{"formula": "Co2RhNi3Zn6", "sg": "No. 71", "xc": "DFT-LDA", "remark": "doubtful: it includes the strain energy of another functional's geometry", "enthalpy of mixing ΔH_mix from the Fm-3m end members RhNiZn2 and CoNiZn2 [meV per atom]": 4.544}